First-principles data

Formula & Symmetry & System & Functional & Remark & Energy of defect formation with the Fermi level at the gap centre [eV] & Thermodynamically stable charge state at E_F = E_VBM + E_g/2 [e] \\
\hline
zinc-blende ZnS & F-43m, No. 216 & point defect Sn_S, atoms exchanged with reservoirs of the pure elements & rev-vdW-DF2 with HSE06 band edges & not checked against measurements & 4.69 & 0.00 \\